Relaxed structures from a DFT study of these cases:
- an O vacancy with 2 N in place of 2 O beside it near the interface of amorphous Al2O3 on β-Ga2O3(-201)
- an O vacancy near the interface of amorphous Al2O3 on β-Ga2O3(-201)

They can include metastable forms and reference structures, such as a clean host or a free molecule. Learned potentials proposed many of the starting structures, and made any amorphous part.

A periodic cell (Al48Ga60N2O159), relaxed in r2SCAN:
269
Lattice="10.5862 0 0 0.3246 10.5813 0 0 0 25.3893" pbc="T T T"
Al 0.491 9.937 0.041
Ga 5.987 8.685 0.131
Ga 3.697 6.657 0.227
Ga 7.852 0.146 0.432
Ga 9.9 2.259 0.363
Ga 1.713 4.237 0.445
O 3.401 4.853 0.831
O 5.467 6.94 0.789
O 7.626 9.075 1.041
O 1.008 2.673 1.092
O 0.424 5.516 1.085
O 4.781 9.948 1.11
O 9.615 0.47 1.19
O 3.902 1.91 1.239
O 6.223 4.014 1.161
O 8.408 6.133 1.175
O 6.666 1.431 1.267
O 2.626 7.687 1.294
O 10.507 8.488 1.325
O 1.869 10.425 1.323
O 8.834 3.384 1.427
Ga 6.47 5.879 2.03
Ga 4.356 3.755 2.098
Ga 2.092 1.595 2.239
Ga 8.706 8.018 2.196
Ga 3.232 9.268 2.177
Ga 1.057 7.178 2.26
Ga 5.084 0.783 2.424
Ga 7.284 2.89 2.488
Ga 9.395 4.939 2.497
Ga 10.856 10.101 2.642
O 4.955 5.302 3.138
O 2.78 3.2 3.173
O 7.134 7.354 3.165
O 3.33 0.376 3.303
O 5.517 2.516 3.342
O 9.907 6.705 3.275
O 7.676 4.629 3.371
O 2.09 6.018 3.441
O 4.302 8.175 3.428
O 1.502 8.822 3.421
O 0.643 1.068 3.496
O 9.271 9.437 3.468
O 6.468 10.243 3.517
O 8.339 1.752 3.605
O 10.536 3.916 3.585
Ga 3.8 6.484 3.975
Ga 6 8.524 4.032
Ga 1.675 4.345 4.086
Ga 7.804 0.091 4.169
Ga 10.021 2.251 4.164
Ga 9.758 6.866 5.148
Ga 3.194 0.506 5.163
Ga 5.381 2.631 5.205
Ga 7.563 4.749 5.224
Ga 1.383 8.941 5.263
O 4.898 0.939 5.719
O 9.269 5.189 5.74
O 7.08 3.06 5.758
O 0.856 7.261 5.751
O 3.072 9.415 5.757
O 4.225 3.826 5.948
O 1.5 4.472 5.949
O 3.677 6.589 5.881
O 5.867 8.688 5.914
O 7.686 0.239 6.009
O 2.063 1.7 5.972
O 9.87 2.366 6.011
O 6.412 5.941 5.967
O 8.608 8.03 5.974
O 10.789 10.152 5.99
Ga 0.501 1.118 6.999
Ga 8.101 2.003 7.033
Ga 2.685 3.231 6.989
Ga 10.29 4.123 6.998
Ga 4.858 5.356 6.967
Ga 1.904 6.214 6.969
Ga 7.053 7.463 6.986
Ga 4.101 8.332 6.953
Ga 9.23 9.575 7.002
Ga 6.248 10.465 6.984
O 9.301 0.745 8.034
O 6.538 1.423 8.014
O 0.915 2.877 7.997
O 8.733 3.546 8.02
O 3.111 5.005 8
O 0.348 5.645 8.014
O 5.28 7.103 8.001
O 2.528 7.763 7.965
O 7.452 9.207 8.005
O 4.707 9.873 7.986
O 1.535 0.048 8.222
O 3.728 2.17 8.219
O 5.894 4.288 8.23
O 10.27 8.509 8.225
O 8.074 6.391 8.258
Ga 3.232 0.489 8.774
Ga 5.405 2.617 8.833
Ga 7.579 4.711 8.839
Ga 9.774 6.837 8.793
Ga 1.383 8.944 8.781
Ga 9.154 0.867 9.9
Ga 0.755 3.017 9.853
Ga 2.984 5.125 9.871
Ga 5.157 7.217 9.869
Ga 7.315 9.366 9.859
O 0.26 1.345 10.433
O 2.458 3.449 10.396
O 4.668 5.555 10.471
O 6.854 7.68 10.451
O 9.012 9.742 10.46
O 3.071 0.619 10.626
O 7.979 2.073 10.636
O 10.165 4.214 10.589
O 3.999 8.42 10.625
O 1.251 9.069 10.634
O 6.137 10.566 10.579
O 5.265 2.751 10.689
O 7.447 4.824 10.706
O 1.815 6.326 10.652
O 9.658 7.001 10.669
Ga 0.248 5.695 11.613
Ga 7.844 6.554 11.621
Ga 4.624 9.971 11.624
Ga 1.324 0.283 11.654
Ga 6.446 1.497 11.693
Ga 3.474 2.395 11.667
Ga 8.648 3.571 11.741
Ga 2.443 7.863 11.662
Ga 10.113 8.707 11.69
Ga 5.676 4.474 11.805
O 10.682 10.265 12.626
O 4.657 1.121 12.677
O 1.929 1.822 12.661
O 4.064 3.933 12.678
O 9.085 5.454 12.695
O 6.305 6.065 12.721
O 2.865 9.602 12.675
O 7.515 0.32 12.759
O 1.26 4.68 12.831
O 0.708 7.578 12.823
O 5.704 8.889 12.831
O 6.832 3.253 12.85
O 8.596 7.957 12.931
O 3.439 6.845 12.955
N 9.492 2.719 13.162
Ga 9.184 0.929 13.326
Ga 0.689 3.014 13.392
Ga 2.914 5.145 13.432
Ga 5.134 7.272 13.48
Ga 7.384 9.29 13.464
Al 9.142 6.385 14.172
Al 2.798 9.74 14.437
Al 4.598 1.158 14.466
Al 6.885 3.175 14.72
Al 0.701 7.713 14.653
O 6.224 1.544 14.87
O 4.433 10.118 14.946
O 10.704 6.098 15.019
O 9.029 0.691 15.136
O 1.298 0.251 15.154
O 5.663 4.481 15.203
O 2.857 5.076 15.244
O 2.257 8.262 15.224
O 3.536 2.31 15.333
O 0.81 2.957 15.269
O 5.299 7.369 15.339
O 7.268 9.426 15.3
O 7.938 6.71 15.363
O 10.01 8.695 15.463
Al 6.375 6.033 15.881
Al 7.335 0.661 16.018
Al 1.913 1.721 15.971
Al 4.047 3.911 16.079
Al 10.517 10.346 16.144
Al 5.558 9.063 16.208
N 7.939 2.838 16.309
Al 9.827 2.813 16.278
Al 1.379 5.201 16.429
Al 8.419 8.332 16.492
O 5.625 0.151 17.04
Al 2.362 8.345 17.045
O 0.044 1.39 17.141
O 10.557 4.254 17.197
O 1.476 6.821 17.328
O 3.957 9.083 17.314
O 8.666 10.308 17.3
O 2.681 4.238 17.422
O 6.812 5.377 17.436
O 6.747 8.152 17.406
O 2.591 1.074 17.543
O 1.037 9.497 17.461
O 5.091 3.516 17.626
O 9.284 7.233 17.738
Al 7.004 3.501 17.841
Al 4.102 0.191 17.909
Al 1.062 0.47 18.285
Al 8.16 5.989 18.356
Al 3.846 4.154 18.707
Al 0.309 7.439 18.696
Al 7.787 0.478 18.881
Al 10.235 4.168 18.922
O 8.482 4.291 18.873
O 6.738 1.962 18.98
Al 6.617 8.282 19.166
O 10.723 5.783 19.577
O 2.124 7.935 19.598
O 4.433 0.488 19.652
O 4.201 5.595 19.662
O 7.484 6.818 19.759
O 4.924 8.37 19.75
O 7.537 9.628 19.796
O 9.144 0.689 19.932
O 0.472 2.907 19.852
O 10.317 8.607 19.937
O 1.178 0.205 19.953
O 3.526 2.969 19.98
Al 3.617 7.201 20.139
Al 5.326 2.11 20.199
Al 1.973 3.082 20.799
Al 1.256 9.132 20.845
Al 4.443 9.767 20.802
Al 10.542 1.296 20.916
O 5.875 3.736 20.938
Al 9.085 9.601 20.918
Al 5.06 5.306 21.326
Al 0.354 5.83 21.322
Al 8.008 6.496 21.42
O 1.693 4.667 21.669
O 9.265 5.235 21.844
O 4.102 6.861 21.819
O 2.937 9.449 21.761
O 5.496 1.486 21.913
O 1.596 1.845 21.947
O 10.638 10.249 21.939
O 0.94 7.332 22.009
O 8.683 8.025 21.954
O 6.424 6.244 22.097
O 5.553 9.338 22.105
O 9.521 2.214 22.254
O 8.182 10.537 22.357
Al 5.648 3.131 22.735
O 4.317 4.388 22.734
Al 6.192 0.079 22.754
Al 5.498 7.651 22.837
Al 8.919 3.74 22.912
Al 9.297 0.649 23.239
Al 2.684 4.759 23.166
O 7.218 3.704 23.491
Al 3.128 9.416 23.556
Al 1.76 1.728 23.673
Al 1.009 7.372 23.744
Al 8.651 8.292 23.702
O 6.938 7.968 24.003
O 3.079 0.538 24.096
O 2.088 3.412 24.154
O 2.226 6.13 24.219
O 4.287 8.165 24.198
O 9.896 7.038 24.256
O 1.554 8.954 24.27
O 0.266 1.032 24.369
O 5.296 2.409 24.384
O 9.777 4.147 24.425
O 9.447 9.726 24.424
O 6.22 10.502 24.51
O 8.284 1.673 24.691
Al 4.511 0.974 25.147
Al 6.835 2.88 25.145
Al 9.61 5.658 25.316

A periodic cell (Al48Ga60N2O159, charge +1, net moment 1 μB), relaxed in r2SCAN:
269
Lattice="10.5862 0 0 0.3246 10.5813 0 0 0 25.3893" pbc="T T T"
Al 0.483 9.931 0.04
Ga 5.973 8.681 0.106
Ga 3.692 6.658 0.237
Ga 7.852 0.142 0.444
Ga 9.895 2.254 0.37
Ga 1.726 4.24 0.42
O 3.411 4.85 0.817
O 5.463 6.94 0.771
O 1.018 2.672 1.05
O 7.617 9.063 1.009
O 0.439 5.52 1.055
O 4.774 9.957 1.093
O 9.608 0.471 1.187
O 6.208 4.019 1.188
O 8.407 6.128 1.168
O 6.667 1.433 1.278
O 3.882 1.9 1.267
O 2.614 7.696 1.278
O 10.499 8.492 1.313
O 1.862 10.428 1.316
O 8.793 3.38 1.4
Ga 6.452 5.884 2.036
Ga 4.342 3.761 2.116
Ga 2.084 1.603 2.241
Ga 8.697 8.019 2.19
Ga 3.215 9.271 2.185
Ga 1.048 7.179 2.253
Ga 5.068 0.791 2.456
Ga 7.274 2.895 2.531
Ga 9.372 4.944 2.495
Ga 10.851 10.105 2.642
O 4.94 5.312 3.138
O 7.124 7.358 3.149
O 2.763 3.211 3.17
O 3.321 0.37 3.31
O 9.901 6.707 3.262
O 5.507 2.519 3.356
O 7.669 4.633 3.377
O 2.083 6.024 3.426
O 4.298 8.176 3.412
O 1.497 8.826 3.414
O 0.635 1.079 3.482
O 9.261 9.441 3.45
O 6.47 10.239 3.505
O 8.341 1.749 3.606
O 10.528 3.913 3.552
Ga 3.786 6.493 3.981
Ga 5.992 8.524 4.031
Ga 1.658 4.357 4.081
Ga 7.801 0.088 4.175
Ga 10.02 2.257 4.17
Ga 9.752 6.873 5.143
Ga 3.189 0.51 5.174
Ga 5.374 2.638 5.224
Ga 7.558 4.76 5.235
Ga 1.379 8.944 5.262
O 4.897 0.941 5.716
O 9.27 5.192 5.726
O 0.852 7.264 5.739
O 7.079 3.066 5.755
O 3.067 9.417 5.755
O 4.218 3.836 5.95
O 1.49 4.478 5.941
O 3.664 6.597 5.878
O 8.6 8.044 5.95
O 5.859 8.697 5.907
O 7.683 0.246 6.008
O 2.054 1.708 5.968
O 9.869 2.382 6.009
O 6.4 5.954 5.952
O 10.785 10.16 5.981
Ga 0.497 1.125 6.998
Ga 8.1 2.016 7.032
Ga 2.673 3.244 6.986
Ga 10.283 4.134 7.001
Ga 4.849 5.372 6.965
Ga 1.894 6.223 6.97
Ga 7.049 7.474 6.975
Ga 4.094 8.339 6.957
Ga 9.228 9.576 6.997
Ga 6.248 10.469 6.986
O 9.311 0.764 8.015
O 6.537 1.432 8.011
O 0.911 2.889 8.002
O 8.726 3.562 8.024
O 3.101 5.013 7.998
O 0.344 5.65 8.009
O 5.272 7.111 7.989
O 2.518 7.772 7.96
O 7.45 9.211 7.997
O 4.706 9.882 7.984
O 1.529 0.059 8.231
O 3.717 2.177 8.206
O 5.892 4.306 8.223
O 8.077 6.403 8.227
O 10.263 8.508 8.218
Ga 3.231 0.496 8.771
Ga 5.394 2.633 8.801
Ga 7.573 4.742 8.836
Ga 9.771 6.835 8.802
Ga 1.372 8.95 8.777
Ga 9.169 0.898 9.872
Ga 0.769 3.043 9.859
Ga 2.971 5.136 9.872
Ga 5.161 7.229 9.86
Ga 7.329 9.341 9.858
O 2.472 3.454 10.412
O 6.849 7.664 10.445
O 9.017 9.792 10.421
O 0.266 1.371 10.453
O 4.663 5.565 10.455
O 3.1 0.628 10.628
O 8.005 2.1 10.626
O 10.196 4.236 10.63
O 3.985 8.424 10.607
O 1.235 9.085 10.632
O 6.159 10.548 10.605
O 5.262 2.75 10.66
O 7.459 4.865 10.705
O 1.81 6.332 10.655
O 9.654 6.981 10.662
Ga 1.322 0.269 11.636
Ga 6.455 1.512 11.642
Ga 4.615 9.964 11.613
Ga 3.516 2.395 11.666
Ga 8.652 3.629 11.69
Ga 5.678 4.501 11.744
Ga 0.241 5.755 11.685
Ga 7.879 6.6 11.726
Ga 2.435 7.86 11.651
Ga 10.069 8.723 11.66
O 10.676 10.266 12.642
O 4.72 1.14 12.723
O 1.984 1.788 12.655
O 4.096 3.941 12.68
O 6.308 6.044 12.736
O 8.525 8.141 12.683
O 2.848 9.598 12.653
O 7.461 0.411 12.834
O 6.846 3.248 12.758
O 9.107 5.437 12.786
O 0.666 7.53 12.78
O 5.635 8.885 12.845
O 1.296 4.695 12.861
N 9.616 2.645 13.009
O 3.435 6.851 12.958
Ga 9.168 0.888 13.364
Ga 0.808 3.002 13.354
Ga 7.334 9.311 13.354
Ga 2.957 5.151 13.464
Ga 5.134 7.241 13.478
Al 2.746 9.726 14.41
Al 4.692 1.151 14.513
Al 6.929 3.27 14.559
Al 9.157 5.385 14.6
Al 0.518 7.632 14.582
O 4.407 10.108 14.941
O 1.28 0.27 15.143
O 6.318 1.66 15.084
O 0.194 5.965 15.125
O 8.922 0.752 15.179
O 0.969 2.983 15.225
N 8.624 3.695 15.186
O 2.102 8.253 15.159
O 7.233 9.31 15.234
O 5.691 4.425 15.254
O 2.945 5.097 15.283
O 5.306 7.287 15.343
O 3.613 2.285 15.364
O 7.984 6.532 15.365
O 9.932 8.696 15.461
Al 1.992 1.693 15.937
Al 6.378 5.953 15.938
Al 7.215 0.372 15.996
Al 4.075 3.889 16.112
Al 10.014 2.933 16.151
Al 5.49 8.949 16.182
Al 10.406 10.366 16.186
Al 8.417 8.066 16.322
Al 1.423 5.226 16.442
O 5.582 0.022 17.016
Al 2.261 8.359 16.955
O 10.583 1.456 17.109
O 10.581 4.264 17.236
O 3.887 9.018 17.27
O 8.631 10.461 17.329
O 2.613 4.168 17.41
O 1.487 6.825 17.373
O 6.769 8.076 17.358
O 0.969 9.531 17.444
O 2.573 1.042 17.534
O 6.757 5.353 17.562
O 5.008 3.54 17.718
O 9.305 7.177 17.698
Al 4.05 0.106 17.881
Al 1.01 0.508 18.262
Al 8.19 5.983 18.363
Al 6.646 3.766 18.615
Al 3.709 4.146 18.739
Al 0.306 7.44 18.718
Al 7.747 0.502 18.907
Al 10.221 4.149 18.939
O 8.456 4.268 18.925
O 6.658 1.931 18.994
Al 6.615 8.27 19.122
O 4.379 0.46 19.631
O 4.011 5.63 19.619
O 10.678 5.778 19.592
O 2.047 7.977 19.622
O 7.502 6.827 19.749
O 4.899 8.349 19.71
O 7.494 9.629 19.78
O 1.125 0.225 19.933
O 0.431 2.897 19.877
O 10.258 8.614 19.93
O 9.094 0.707 19.956
O 3.452 2.937 20.015
Al 5.18 2.086 20.148
Al 3.532 7.234 20.123
O 5.864 3.928 20.297
Al 1.911 3.062 20.839
Al 1.201 9.158 20.838
Al 4.406 9.73 20.773
Al 10.499 1.292 20.926
Al 9.042 9.608 20.918
Al 5.054 5.342 21.172
Al 0.324 5.822 21.337
Al 8.003 6.513 21.421
O 1.673 4.663 21.669
O 2.91 9.446 21.744
O 4.092 6.856 21.785
O 5.516 1.64 21.887
O 9.232 5.232 21.853
O 10.605 10.247 21.936
O 1.552 1.82 21.971
O 6.399 6.223 22.04
O 0.913 7.321 22.01
O 8.657 8.04 21.961
O 5.534 9.378 22.072
O 9.487 2.218 22.258
O 8.148 10.568 22.34
O 4.352 4.31 22.525
Al 6.164 0.126 22.728
Al 5.486 7.659 22.809
Al 5.582 3.099 22.936
Al 8.891 3.736 22.923
Al 2.731 4.77 23.112
Al 9.269 0.653 23.245
O 7.171 3.695 23.485
Al 3.111 9.422 23.544
Al 1.749 1.733 23.695
Al 1.014 7.363 23.742
Al 8.641 8.284 23.714
O 6.918 7.955 23.973
O 3.07 0.541 24.093
O 2.156 3.422 24.121
O 2.274 6.131 24.179
O 4.286 8.18 24.167
O 9.895 7.035 24.251
O 1.543 8.953 24.26
O 0.247 1.035 24.368
O 9.758 4.146 24.419
O 9.429 9.73 24.415
O 5.265 2.408 24.498
O 6.192 10.518 24.475
O 8.265 1.671 24.689
Al 4.479 0.921 25.201
Al 6.853 2.852 25.24
Al 9.61 5.656 25.314

A periodic cell (Al48Ga60N2O159, charge +1, net moment 1 μB), relaxed in r2SCAN:
269
Lattice="10.5862 0 0 0.3246 10.5813 0 0 0 25.3893" pbc="T T T"
Al 0.493 9.946 0.042
Ga 5.991 8.691 0.131
Ga 3.702 6.661 0.226
Ga 7.855 0.151 0.431
Ga 9.905 2.263 0.364
Ga 1.717 4.24 0.449
O 3.404 4.859 0.834
O 5.471 6.946 0.79
O 7.628 9.081 1.045
O 1.013 2.678 1.097
O 0.428 5.521 1.087
O 4.786 9.952 1.111
O 9.618 0.475 1.192
O 3.908 1.915 1.24
O 6.23 4.017 1.159
O 8.412 6.137 1.174
O 6.669 1.433 1.268
O 2.63 7.69 1.296
O 10.509 8.492 1.326
O 1.872 10.43 1.326
O 8.842 3.386 1.431
Ga 6.476 5.881 2.023
Ga 4.361 3.756 2.095
Ga 2.097 1.597 2.239
Ga 8.709 8.021 2.194
Ga 3.237 9.271 2.171
Ga 1.06 7.179 2.255
Ga 5.091 0.785 2.419
Ga 7.289 2.891 2.482
Ga 9.401 4.94 2.493
Ga 10.86 10.103 2.642
O 4.962 5.302 3.137
O 2.787 3.199 3.179
O 7.14 7.354 3.166
O 3.336 0.378 3.303
O 5.524 2.517 3.341
O 9.911 6.705 3.275
O 7.682 4.628 3.369
O 2.089 6.021 3.447
O 4.301 8.181 3.433
O 1.505 8.822 3.42
O 0.649 1.067 3.505
O 9.277 9.438 3.474
O 6.468 10.248 3.525
O 8.338 1.758 3.613
O 10.536 3.921 3.595
Ga 3.803 6.484 3.963
Ga 6.003 8.525 4.021
Ga 1.679 4.345 4.082
Ga 7.808 0.093 4.165
Ga 10.023 2.252 4.159
Ga 9.762 6.858 5.141
Ga 3.201 0.499 5.157
Ga 5.387 2.626 5.198
Ga 7.568 4.742 5.215
Ga 1.389 8.931 5.256
O 4.899 0.94 5.731
O 7.08 3.06 5.772
O 9.268 5.187 5.753
O 0.854 7.259 5.763
O 3.07 9.416 5.771
O 3.679 6.582 5.878
O 5.871 8.684 5.912
O 7.694 0.235 6.012
O 2.075 1.686 5.987
O 9.875 2.358 6.014
O 4.229 3.815 5.951
O 1.502 4.462 5.953
O 6.419 5.93 5.97
O 8.616 8.022 5.975
O 10.799 10.138 6.005
Ga 4.107 8.322 6.943
Ga 0.508 1.108 6.992
Ga 8.107 1.995 7.027
Ga 2.694 3.223 6.985
Ga 10.296 4.113 6.992
Ga 4.858 5.35 6.952
Ga 1.908 6.203 6.962
Ga 7.055 7.459 6.97
Ga 9.235 9.563 6.994
Ga 6.254 10.459 6.977
O 9.309 0.738 8.041
O 6.55 1.411 8.028
O 0.918 2.865 8.005
O 8.74 3.534 8.032
O 3.112 4.994 7.999
O 0.356 5.628 8.025
O 5.284 7.093 7.997
O 2.537 7.749 7.967
O 7.459 9.199 8.002
O 4.717 9.861 7.989
O 3.729 2.172 8.242
O 5.882 4.287 8.235
O 10.263 8.503 8.246
O 1.525 0.054 8.253
O 8.071 6.396 8.261
Ga 3.24 0.478 8.758
Ga 5.415 2.61 8.826
Ga 7.572 4.715 8.799
Ga 9.778 6.822 8.783
Ga 1.388 8.932 8.76
Ga 0.758 3.007 9.848
Ga 7.32 9.345 9.846
Ga 9.156 0.85 9.89
Ga 2.983 5.11 9.861
Ga 5.156 7.2 9.856
O 2.455 3.439 10.421
O 0.239 1.355 10.499
O 4.66 5.544 10.481
O 6.847 7.67 10.457
O 9.008 9.734 10.482
O 3.084 0.604 10.621
O 10.167 4.199 10.605
O 4 8.401 10.623
O 1.256 9.05 10.624
O 6.145 10.542 10.583
O 7.981 2.05 10.654
O 5.295 2.746 10.702
O 7.43 4.826 10.683
O 1.814 6.304 10.655
O 9.645 6.968 10.677
Ga 1.349 0.241 11.631
Ga 3.506 2.374 11.646
Ga 0.258 5.683 11.624
Ga 7.837 6.542 11.615
Ga 4.627 9.944 11.618
Ga 6.448 1.452 11.684
Ga 8.602 3.603 11.68
Ga 2.452 7.838 11.653
Ga 10.128 8.665 11.655
Ga 5.678 4.469 11.799
O 10.713 10.196 12.636
O 4.682 1.112 12.673
O 1.985 1.768 12.672
O 4.09 3.905 12.697
O 9.074 5.372 12.719
O 6.307 6.047 12.725
O 2.866 9.579 12.669
O 7.505 0.286 12.779
O 1.275 4.659 12.838
O 0.698 7.535 12.807
O 5.694 8.867 12.832
N 9.666 2.536 12.861
O 6.939 3.27 12.892
O 8.587 7.905 12.94
O 3.439 6.828 12.955
Ga 9.187 0.793 13.328
Ga 0.813 2.982 13.39
Ga 2.935 5.133 13.437
Ga 5.129 7.252 13.487
Ga 7.369 9.242 13.465
Al 9.109 6.362 14.171
Al 2.769 9.744 14.433
Al 4.555 1.171 14.464
Al 0.665 7.723 14.645
Al 6.813 3.213 14.758
O 6.175 1.577 14.893
O 4.405 10.128 14.937
O 10.668 6.11 15.021
O 1.26 0.257 15.143
O 9.005 0.755 15.126
O 0.717 2.93 15.231
O 5.609 4.512 15.217
O 2.815 5.065 15.243
O 2.223 8.27 15.22
O 3.476 2.322 15.328
O 5.275 7.378 15.343
O 7.252 9.43 15.294
O 7.91 6.71 15.366
O 9.974 8.723 15.449
Al 6.345 6.052 15.914
Al 7.273 0.64 16.012
Al 1.858 1.713 15.986
Al 4.007 3.915 16.099
Al 5.527 9.066 16.211
Al 10.465 10.365 16.171
Al 9.811 2.85 16.338
N 7.941 2.922 16.272
Al 1.379 5.242 16.455
Al 8.402 8.307 16.48
O 5.609 0.155 17.027
Al 2.336 8.372 17.047
O 10.627 1.415 17.145
O 10.584 4.264 17.213
O 1.457 6.848 17.33
O 3.938 9.099 17.307
O 8.668 10.355 17.279
O 2.681 4.272 17.436
O 6.736 8.161 17.401
O 2.57 1.079 17.544
O 6.79 5.394 17.462
O 1.007 9.52 17.461
O 5.08 3.515 17.621
O 9.276 7.24 17.734
Al 6.996 3.524 17.845
Al 4.088 0.204 17.913
Al 1.045 0.481 18.305
Al 8.156 6 18.369
Al 3.852 4.171 18.72
Al 0.303 7.455 18.71
Al 7.801 0.5 18.885
Al 10.246 4.186 18.944
O 8.493 4.297 18.857
O 6.747 1.978 18.959
Al 6.617 8.297 19.17
O 4.438 0.503 19.646
O 10.72 5.803 19.585
O 2.121 7.949 19.591
O 4.207 5.615 19.658
O 4.922 8.392 19.741
O 7.487 6.835 19.765
O 7.549 9.645 19.781
O 9.166 0.707 19.919
O 0.483 2.918 19.853
O 10.315 8.623 19.941
O 1.191 0.21 19.966
O 3.528 2.98 19.981
Al 3.618 7.22 20.139
Al 5.328 2.123 20.196
Al 1.98 3.095 20.808
Al 4.446 9.785 20.805
Al 10.553 1.306 20.93
O 5.878 3.75 20.924
Al 1.258 9.138 20.859
Al 9.089 9.615 20.925
Al 5.064 5.321 21.326
Al 0.357 5.847 21.333
Al 8.01 6.511 21.429
O 1.695 4.682 21.672
O 9.269 5.247 21.843
O 4.107 6.876 21.815
O 2.943 9.458 21.764
O 5.499 1.497 21.905
O 10.639 10.26 21.942
O 1.6 1.856 21.952
O 0.946 7.353 22.009
O 8.686 8.04 21.958
O 6.427 6.254 22.099
O 5.564 9.349 22.098
O 9.526 2.225 22.253
O 8.185 10.559 22.346
Al 5.651 3.142 22.73
O 4.319 4.396 22.725
Al 6.196 0.093 22.753
Al 5.502 7.664 22.838
Al 8.924 3.75 22.913
Al 9.296 0.663 23.243
Al 2.689 4.769 23.169
O 7.221 3.713 23.484
Al 3.133 9.426 23.561
Al 1.765 1.737 23.679
Al 1.017 7.384 23.748
Al 8.656 8.297 23.709
O 6.943 7.976 24.004
O 3.084 0.549 24.097
O 2.093 3.422 24.156
O 2.235 6.142 24.219
O 4.294 8.176 24.198
O 9.904 7.046 24.255
O 1.559 8.967 24.273
O 0.268 1.042 24.371
O 5.299 2.418 24.378
O 9.78 4.155 24.426
O 9.447 9.736 24.424
O 6.226 10.511 24.508
O 8.286 1.682 24.691
Al 4.516 0.985 25.144
Al 6.839 2.889 25.137
Al 9.615 5.665 25.315
